Crystal  Space group  Theory  Remark  Highest zone-center phonon frequency [cm-1]
cesium hexabromotantalate(V) (CsTaBr$_{6}$)  R$\bar{3}$, #148  PET-MAD-S 1.6 (machine-learned potential)  without LO-TO splitting  224